{"formula": "diamond cubic Si", "sg": "Fd-3m", "case": "defect pair of a substitutional Ga impurity and a substitutional B impurity, in its lowest form at each charge", "xc": "HSE06", "remark": "the spin is unsure", "lowest principal elastic dipole moment at charge 0 (positive sign: defect expands the lattice) [eV]": -6.8, "intermediate eigenvalue of the elastic dipole tensor in charge state 0 (positive for lattice expansion) [eV]": -2.6, "largest principal value of the elastic dipole tensor in charge state 0 (positive for lattice expansion) [eV]": -2.6}